According to ωB97X-D3(BJ), the gas-phase ligand exchange TiH(CH3)Cp2 + SiH4 → TiH2Cp2 + SiH3CH3 has a r_Ti–H (new bond in product 1) of 1.68 Å, a Mayer bond order of the first product's new titanium–hydrogen bond of 0.88, a first product's Hirshfeld charge on titanium of 0.23 e, a r(Si–C) for the bond formed in the second product of 1.87 Å, a Si-C Mayer BO (bond formed, product 2) of 1.10 and a Si Hirshfeld charge (product 2) of 0.31 e.